First-principles data

Compound; Symmetry; Theory; Remark; Formation energy per atom [eV per atom]
Na2Al2SeS3; P1; PET-OMat-S (machine-learned potential); -; -1.16
Y2RhAuAl4; Amm2; MS2; doubtful: it includes the strain energy of another functional's geometry; -0.79
tetragonal ordered InP₀.₂₅As₀.₂₅Sb₀.₅; No. 111; DFT (LDA); doubtful: it includes the strain energy of another functional's geometry; -0.10
cubic AlPdSb; No. 216; RPA@r2SCAN; -; -0.48